rSCAN run on rhombohedral perovskite caesium germanium iodide finished: electron effective mass = 0.26 m_0
LDA run on monoclinic SnGeSSe (space group Pm) (remark: doubtful) finished: electron effective mass = 0.41 m_0
LDA run on WMoSe2Te2 (space group Cm) finished: electron effective mass = 0.51 m_0
rev-vdW-DF2 run on orthorhombic Ge₂PBr (space group Pmn2₁) finished: electron effective mass = 0.37 m_0
PBE run on orthorhombic scandium orthotantalate (space group Cmc2₁) (remark: doubtful) finished: electron effective mass = 2.16 m_0
PBE run on InAlCTe (space group R3m) finished: electron effective mass = 0.09 m_0
PBEsol run on Sc2S2Se (space group I-4m2) finished: electron effective mass = 0.25 m_0
PBEsol run on tetragonal Sr₄Zr₃SnO₁₂ (space group P4/m) finished: electron effective mass = 0.48 m_0
PBEsol run on rhombohedral In₄GaP₅ (space group R3m) finished: electron effective mass = 0.06 m_0
PBE run on monoclinic GeSnSiN₄ (space group Cm) finished: electron effective mass = 0.18 m_0
r2SCAN run on rhombohedral Si₃Ge₃N₈ (space group R3̄m) finished: electron effective mass = 0.37 m_0
PBEsol run on monoclinic Sc₃B₂Al₃N₈ (space group Pm) finished: electron effective mass = 0.46 m_0